Computed values

Sr2As in I4/mmm, neutral As_i, 30-atom cell, As-rich by HSE06 (remark: doubtful: it includes the strain energy of another functional's geometry) => formation energy E_f -0.97 eV
orthorhombic InAgSe2(010), 17.1 Å film by HSE06 => calculated electronic band gap 1.54 eV [observed: bulk InAgSe2 (I-42d): band gap 1.2 eV]
InB3N4(11-20) in P3m1, 6.9 Å film by HSE06 => ionization potential 5.30 eV
ordered Ga0.375Al0.625Sb in R3m by r2SCAN => a-axis length 4.358 Å, cell length c 85.34 Å
RuWV in P4/nmm by r2SCAN => a-axis length 3.047 Å, cell length c 9.281 Å, D_calc 12.94 g/cc, nearest-neighbor distance averaged over all atoms 2.575 Å, shortest nearest-neighbor distance 2.529 Å
Pt4Ni4Ru4Ti3Ta in Immm by MACE-MPA-0 (machine-learned potential) => transverse sound velocity v_t of the polycrystalline aggregate 2.974 km/s, θ_D from the mean sound velocity 409.8 K
ZrHf2GeO8 in I-42m, neutral F_i, 24-atom cell, from the pure elements by PBEsol => formation energy E_f 0.94 eV
Sn2MnZr6 in P-62m by PET-OMat-S (machine-learned potential) => formation energy from the elements -0.39 eV atom⁻¹
Ag2GeSSe2 in Cmc21 by HSE06 => calculated E_g (direct) 1.334 eV
In3Pd2PtY3 in P31m, neutral v_Pd, 27-atom cell, from the pure elements by r2SCAN => formation energy E_f 2.26 eV
PbMg2S3 in P-3m1 by HISS => calculated E_g (direct) 2.944 eV
GaNb4C2P(11-20) in P-6m2, 8.0 Å film by v2-sregTM => E_vac − E_F 3.85 eV
Au3CuAg2I8 in C2 by PBEsol => density of electronic states g(E) within roughly 0.4 eV on either side of the Fermi level 0.635 states/eV per atom, enthalpy of mixing ΔH_mix from the I-4 end members AgCu2I4 and AgAu2I4 -0.920 meV per atom
WV4Zr in F-43m, neutral Va_W, 24-atom cell by PBEsol => density of electronic states g(E) within roughly 0.4 eV on either side of the Fermi level 1.294 states/eV per atom
Mg3Ca4H14 in P31m, neutral Mg_Ca (site 2 of 2), 63-atom cell, from the pure elements by r2SCAN => formation energy E_f 1.79 eV
Mg5CdSSe5 in P31m by r2SCAN => CBM effective mass 0.22 m0
hexagonal La2O3(10-11), 8.9 Å film by HSE06 => nearest-neighbor distance averaged over all atoms 2.280 Å, slab thickness between the outermost nuclei 7.844 Å, shortest nearest-neighbor distance 2.164 Å
Ir5Zr in P2/m by r2SCAN => θ_D from the mean sound velocity 404.1 K
Hg2BeTe3(100) in Cmc21, 13.1 Å film by HSE06 => calculated E_g (direct) 1.800 eV
AuMgSr2, slab cut parallel to the (110) plane, about 8 Å thick (on the ordered crystal's own axes), with Ag for the outermost Au by r2SCAN => E_vac − E_F 2.56 eV
CaPd2Zn2 in P4/mbm by vdW-DF3-opt2 => density of electronic states g(E) within roughly 0.4 eV on either side of the Fermi level 0.346 states/eV per atom
Zn4Sc5La in P4/mmm by LDA => density of electronic states g(E) within roughly 0.2 eV on either side of the Fermi level 1.081 states/eV per atom
tetragonal MoGe2, Sb_Ge, 1 in 18 by r2SCAN => a-axis length 3.336 Å, cell length c 8.266 Å, average bond length at the dopant site (10 nearest neighbors) 2.783 Å, relative change in mean atomic volume 1.947 %
Sn3Ga2InAg2 in C222 by AM05 (remark: doubtful: it includes the strain energy of another functional's geometry) => formation energy from the elements 0.06 eV atom⁻¹
HgSnSe in P3m1 by rSCAN => calculated E_g (direct) 0.995 eV
Ga2ZrSc2(101) in P4/mbm, 12.3 Å film by r2SCAN+SOC (remark: doubtful: the cells may differ in a second way, such as a distortion that only some of them made, so their differences needn't come from the stated change) => density of electronic states g(E) within roughly 0.2 eV on either side of the Fermi level 0.997 states/eV per atom
CdZn2STe2 in P3m1, (11-20) surface, 8.5 Å film by HSE12 => electron affinity (EA) 3.37 eV
TiRhAs in P-62m, (10-10) surface, 16.7 Å film by PBEsol => density of electronic states g(E) within roughly 0.2 eV on either side of the Fermi level 0.810 states/eV per atom
UCuSb in P63/mmc, Ta substituting for U, 1 in 12 by LDA (remark: doubtful: it includes the strain energy of another functional's geometry) => ΔE_sub 0.32 eV
AuPtCa2 in Fm-3m, Zr_Ca, 1 in 16 by PET-OMat-S (machine-learned potential) => ΔE_sub 0.03 eV
RhHfGe in P31m, Ga_Ge (next to 3 Hf and 6 Rh), 1 in 9 by r2SCAN => a-axis length 6.586 Å, cell length c 3.904 Å, average bond length at the dopant site (9 nearest neighbors) 2.634 Å, relative change in mean atomic volume -0.014 %
NaC(010) in Immm, 13.5 Å film by PBEsol => surface energy per unit area 0.54 J m⁻²